Computed values

Q: What does LAK on r²SCAN geometries give for an O atom (neighbours Ga at 1.78 Å (which has 4 O), Ga at 1.79 Å (4 O); 3.39 Å from the defect) at interstitial H (charge -1; as H on metal; nearest metals Zn at 1.6 Å, Zn at 1.8 Å, In at 2.7 Å, Zn at 3.2 Å and Zn at 3.6 Å) in InGaZnO4 quenched into the amorphous state at 270 K ps⁻¹ (remark: such values missed their lab check; a learned potential made the glass; the structure isn't a minimum in HSE06; usually not the lowest form at this charge)?
A: The quadrupole coupling C_Q of ¹⁷O is -5.32 MHz and the field-gradient asymmetry η is 0.50.